DFT results

DFT-PBEsol gives intermetallic RuCuAl4 (I422, No. 97) a formation energy of -0.32 eV/atom.
HSE03 gives a (11-20)-oriented AlGaNP surface (P3m1, No. 156) (film thickness 8.7 Å) a computed smallest direct gap of 1.350 eV.
DFT (r2SCAN) gives the (11-20) face of scandium gallium nitride ScGaN2 (P3m1, No. 156) (film thickness 10.1 Å) an electron affinity of 2.20 eV.
HSEsol gives an Al_Ge center in antifluorite magnesium germanide (1 out of 8) (remark: doubtful) a net spin moment of the cell of 0.250 μB and a largest spin moment on one atom of 0.023 μB.
r2SCAN+rVV10 gives a neutral Ti vacancy in TiTaSi4 (Amm2) (30-atom cell, from the pure elements) (remark: doubtful: it includes the strain energy of another functional's geometry) a formation energy of 2.13 eV.
DFT-PBEsol predicts that P substituting for Se in HfZrCSe (R3m) (under -2.4% of biaxial strain in the (0001) plane, 25% P) has a lattice constant a of 3.352 Å, a lattice constant c of 18.78 Å, a mean distance from the doped site to its 6 nearest neighbours of 2.700 Å and a change in volume per atom of -1.324 %.
PBE+D3(BJ) gives a Sb_Se center in VScSe2Te2 (P-6m2, No. 187) (1 out of 8) a density of states within about 0.4 eV of the Fermi level of 0.685 states/eV per atom, a spin polarisation near the Fermi level of 0.62 %, a net spin moment of the cell of 2.443 μB and a largest spin moment on one atom of 0.937 μB.
DFT-PBEsol gives a (001)-oriented alpha-cristobalite silica surface (P4_12_12, No. 92) (film thickness 7.0 Å) an electron affinity of 4.52 eV. As measured, SiO2 (amorphous) has an electron affinity of 0.9 eV (300 K, approximate).
DFT-PBEsol predicts that FeNbO4 (Cmmm) (remark: not the ground state) has a largest spin moment on one atom of 3.888 μB.
DFT-PBE predicts that a (010) film of TiSi (about 8 Å thick, with Hf for the outermost Ti) has a work function of 3.53 eV.
DFT-PBE predicts that Sn4AsP3 (Pm-3m) has a formation energy of -0.02 eV/atom.
DFT-PBEsol gives a 2D sheet of Sn2Hf2Se5S3 an energy of mixing from HfSnSe4 and HfSnS4 as such sheets of -1.905 meV/atom.
DFT (LDA) gives a 2D sheet of Bi2Sb2S3Te3 (remark: doubtful) an electron affinity of 5.21 eV.
DFT-PBE predicts that a 2D sheet of WSSe (Cm, No. 8) (thickness 1 layer) (remark: doubtful: the result may have an error that comes from the set-up or the analysis) has a mean electron effective mass of 0.46 m_e.
DFT (r2SCAN) gives SnSi4C5 (R3m, No. 160) a computed widest gap near the Fermi level of 1.382 eV and a computed gap between filled and empty levels of 1.382 eV.
DFT-PBEsol predicts that a slab cut parallel to the (10-10) plane of zinc selenide (ca. 10 Å thick, outermost selenium exchanged for sulfur) has a computed smallest direct gap of 1.841 eV.
DFT (r2SCAN) gives a (010)-oriented intermetallic NbMo surface (Cmmm, No. 65) (film thickness 6.9 Å) a density of states within about 0.2 eV of the Fermi level of 0.998 states/eV per atom.
PBE+D3(BJ) predicts that the titanium tin selenide TiSnSe4 (C2/m, No. 12) has a lattice constant a of 13.32 Å, a lattice constant b of 3.639 Å, a lattice constant c of 6.600 Å, a density of 5.762 g/cm³, a mean distance to the nearest neighbour of 2.598 Å and a β of the conventional cell of 119.6 °.
PET-OMat-S (machine-learned potential) predicts that P substituting for Si (site 1 of 7) in SnSi7 (P3m1) (1 in 28) has a substitution energy of 0.26 eV.
PBE+D3 gives a 2D sheet of 1T-tin diselenide (P-3m1, No. 164) (3 monolayers) an ionization energy of 6.03 eV.
optB88-vdW gives the (010) face of scandium aluminum indium nitride Sc4AlInN6 (Pmmn, No. 59) (film thickness 14.2 Å) an electron affinity of 3.11 eV.
BLYP predicts that a sheet of GeBiSbTe4 (remark: doubtful) has an electron affinity of 3.86 eV.
DFT-PBEsol predicts that a V_Ge⁰ center in rutile germanium dioxide (P4_2/mnm, No. 136) (24-atom supercell) has a mean outward shift of the defect site's first shell of neighbours of 0.066 Å and a largest shift of a host atom of 0.086 Å.
PET-OMat-S (machine-learned potential) predicts that intermetallic YSc3Pt4Bi4 (P-43m, No. 215) has a shear modulus (Hill average) of 44.75 GPa, a Young's modulus (Hill average) of 114.6 GPa, a highest zone-centre vibration of the computed cell of 212.1 cm⁻¹, an energy of mixing from YPtBi and ScPtBi in the F-43m structure of 7.126 meV/atom, a Poisson's ratio (Hill average) of 0.281 and a longitudinal speed of sound in a polycrystal of 3.706 km/s.